Compound & Space group & System & Theory & Result & lab value \\
\hline
BaSn & R$\bar{3}$m, rhombohedral & - & r²SCAN & theoretical density 5.067 g/cc; average distance from each atom to its closest neighbor 3.617 angstrom; lattice parameter along the a axis 4.285 angstrom; unit-cell parameter c 15.83 angstrom; minimum Sn–neighbor distance d$_{min}$ 3.617 angstrom & - \\
MgAg$_{2}$GeTe$_{4}$ & Ama2, orthorhombic & - & HSE & theoretical density 5.327 g/cc; average distance from each atom to its closest neighbor 2.667 angstrom; lattice parameter along the a axis 9.100 angstrom; unit-cell edge length b 9.062 angstrom; unit-cell parameter c 12.44 angstrom & - \\
ZnCu$_{2}$GeS$_{3}$Te & No. 39 & - & r²SCAN & theoretical density 4.954 g/cc; average distance from each atom to its closest neighbor 2.316 angstrom; lattice parameter along the a axis 7.796 angstrom; unit-cell edge length b 7.686 angstrom; unit-cell parameter c 10.94 angstrom & - \\
SrCa$_{2}$Te$_{3}$ & C2/m, monoclinic & C2/m site ordering & HSE & theoretical density 4.460 g/cc; average distance from each atom to its closest neighbor 3.211 angstrom; lattice parameter along the a axis 7.948 angstrom; unit-cell edge length b 13.77 angstrom; unit-cell parameter c 7.948 angstrom; β (conventional cell) 109.5 ° & - \\
Pb$_{3}$SiC$_{6}$ & R3m, rhombohedral & - & r2SCAN+rVV10 & theoretical density 8.159 g/cc; average distance from each atom to its closest neighbor 1.857 angstrom; lattice parameter along the a axis 3.031 angstrom; unit-cell parameter c 55.38 angstrom; mean distance between the Pb site and its first-shell neighbors 2.759 angstrom & - \\
TaPd$_{2}$Au & I4/mmm, tetragonal & - & GGA-PBEsol & theoretical density 15.81 g/cc; average distance from each atom to its closest neighbor 2.790 angstrom; lattice parameter along the a axis 3.945 angstrom; unit-cell parameter c 7.974 angstrom; avg. NN distance at the Au site (12 neighbors) 2.800 angstrom & - \\
Al4N3P & Amm2 & - & r²SCAN & theoretical density 2.978 g/cc; average distance from each atom to its closest neighbor 1.962 angstrom; lattice parameter along the a axis 3.280 angstrom; unit-cell edge length b 6.633 angstrom; unit-cell parameter c 9.271 angstrom & - \\
Sc$_{2}$TaCo & Imm2, orthorhombic & - & r²SCAN & theoretical density 7.536 g/cc; average distance from each atom to its closest neighbor 2.604 angstrom; lattice parameter along the a axis 3.215 angstrom; unit-cell edge length b 4.738 angstrom; unit-cell parameter c 9.540 angstrom; avg. NN distance at the Co site (8 neighbors) 2.712 angstrom & - \\
MoC & P6$_{3}$/mmc, hexagonal & - & GGA-PBEsol & theoretical density 8.742 g/cc; average distance from each atom to its closest neighbor 2.190 angstrom; lattice parameter along the a axis 2.887 angstrom; unit-cell parameter c 5.681 angstrom; avg. NN distance at the C site (6 neighbors) 2.190 angstrom & MoC (phase not stated): density = 9.15 g/cm³ (calculated from X-ray cell) \\
Ba2Pt3AuSn4 & P-4m2 & - & r²SCAN & theoretical density 10.30 g/cc; average distance from each atom to its closest neighbor 2.894 angstrom; lattice parameter along the a axis 4.810 angstrom; unit-cell parameter c 10.67 angstrom; avg. NN distance at the Au site (4 neighbors) 2.754 angstrom & - \\
SnZrSe$_{3}$Te & Pm, monoclinic & - & r2SCAN+rVV10 & theoretical density 5.652 g/cc; average distance from each atom to its closest neighbor 2.705 angstrom; lattice parameter along the a axis 6.489 angstrom; unit-cell edge length b 3.785 angstrom; unit-cell parameter c 6.875 angstrom; β (conventional cell) 91.19 ° & - \\
Rb & I4/mmm, tetragonal & - & GGA-PBEsol & theoretical density 1.650 g/cc; average distance from each atom to its closest neighbor 4.818 angstrom; lattice parameter along the a axis 5.636 angstrom; unit-cell parameter c 5.416 angstrom; minimum Rb–neighbor distance d$_{min}$ 4.818 angstrom & Rb (bcc, Im-3m): density = 1.52 g/cm³ \\
ordered InAs$_{0.25}$Sb$_{0.75}$ & Pmm2, orthorhombic & - & r²SCAN & theoretical density 5.574 g/cc; average distance from each atom to its closest neighbor 2.748 angstrom & - \\
ordered AlP$_{0.75}$As$_{0.25}$ & R3m, rhombohedral & - & r²SCAN & theoretical density 2.711 g/cc; average distance from each atom to its closest neighbor 2.381 angstrom; lattice parameter along the a axis 3.908 angstrom; unit-cell parameter c 38.30 angstrom; avg. NN distance at the Al site (4 neighbors) 2.394 angstrom & - \\
Cu$_{8}$GaGe$_{2}$ & Immm, orthorhombic & - & r²SCAN & theoretical density 8.484 g/cc; average distance from each atom to its closest neighbor 2.471 angstrom; lattice parameter along the a axis 3.896 angstrom; unit-cell edge length b 6.301 angstrom; unit-cell parameter c 11.53 angstrom; mean distance between the Cu site and its first-shell neighbors 2.628 angstrom & - \\
Ba$_{2}$AlPbS$_{6}$ & P4/mmm, tetragonal & - & r²SCAN & theoretical density 4.608 g/cc; average distance from each atom to its closest neighbor 2.627 angstrom; lattice parameter along the a axis 5.032 angstrom; unit-cell parameter c 9.980 angstrom; avg. NN distance at the Al site (2 neighbors) 2.267 angstrom & - \\
TaHf$_{2}$SSe$_{5}$ & Cm, monoclinic & - & r2SCAN+D3(BJ) & theoretical density 7.587 g/cc; average distance from each atom to its closest neighbor 2.581 angstrom; lattice parameter along the a axis 13.88 angstrom; unit-cell edge length b 3.625 angstrom; unit-cell parameter c 8.801 angstrom; β (conventional cell) 107.4 ° & - \\
Rb$_{2}$PdNiH$_{6}$ & P$\bar{3}$m1, trigonal & - & r²SCAN & theoretical density 3.787 g/cc; average distance from each atom to its closest neighbor 1.903 angstrom; lattice parameter along the a axis 5.892 angstrom; unit-cell parameter c 4.989 angstrom; avg. NN distance at the Rb site (18 neighbors) 3.315 angstrom & - \\
Cu$_{3}$Fe$_{2}$Co & Pm, monoclinic & - & GGA-PBEsol & theoretical density 8.967 g/cc; average distance from each atom to its closest neighbor 2.426 angstrom; lattice parameter along the a axis 2.436 angstrom; unit-cell edge length b 4.109 angstrom; unit-cell parameter c 6.733 angstrom; β (conventional cell) 96.90 ° & - \\
C$_{4}$H$_{7}$BrINSe$_{2}$ & Cc, monoclinic & - & HSE & theoretical density 2.600 g/cc; average distance from each atom to its closest neighbor 1.419 angstrom; lattice parameter along the a axis 17.26 angstrom; unit-cell edge length b 6.188 angstrom; unit-cell parameter c 13.21 angstrom; β (conventional cell) 128.3 ° & - \\
Zn$_{4}$AtI$_{7}$ & Cm, monoclinic & - & r2SCAN+rVV10 & theoretical density 5.849 g/cc; average distance from each atom to its closest neighbor 2.841 angstrom; lattice parameter along the a axis 28.07 angstrom; unit-cell edge length b 4.054 angstrom; unit-cell parameter c 7.006 angstrom; β (conventional cell) 104.4 ° & - \\
RuNiCoGa & F$\bar{4}$3m, cubic & - & r²SCAN & theoretical density 9.806 g/cc; average distance from each atom to its closest neighbor 2.513 angstrom; lattice parameter along the a axis 5.802 angstrom; avg. NN distance at the Ni site (8 neighbors) 2.513 angstrom & - \\
Pd$_{4}$Cu$_{3}$Ga & I4/mmm, tetragonal & - & r²SCAN & theoretical density 10.59 g/cc; average distance from each atom to its closest neighbor 2.588 angstrom; lattice parameter along the a axis 4.244 angstrom; unit-cell parameter c 11.95 angstrom; avg. NN distance at the Ga site (14 neighbors) 2.767 angstrom & - \\
SnZn4Se5 & I-4m2 & - & HSE & theoretical density 5.030 g/cc; average distance from each atom to its closest neighbor 2.520 angstrom; lattice parameter along the a axis 4.092 angstrom; unit-cell parameter c 30.57 angstrom; avg. NN distance at the Sn site (4 neighbors) 2.891 angstrom & - \\